First-principles data

formula & case & method & ionization energy [eV] \\
\hline
Sb$_{4}$Se$_{3}$Te$_{3}$ & S-on-Se substitution (6-fold site) in a sheet, 1 out of 6 & r2SCAN & 5.32 \\